First-principles data

## Ta2SrO6 in C2/m
r2SCAN meta-GGA results
mean longitudinal polar phonon: 68 meV

## CuAgCa2F8 in P-1, absolute temperature 300 K
r2SCAN meta-GGA results
cubic forces at classical thermal displacements percent of harmonic: 21
four phonon percent of heat carrying phonons scattering: 11
tunnelling percent of conductivity: 18

## KMg(NH)(NH2) in Pnma
HSE06 hybrid DFT results
electronic permittivity: 2.76
refractive index: 1.66
birefringence: 0.037
reflectance below the gap: 0.062
electronic polarisability: 7.44 Å³ per formula unit

## NiSb2F12 in P-1
r²SCAN+U+rVV10 results
nearest neighbours (Sb–F): 1.85 Å
nearest neighbours (Ni–F): 2.00 Å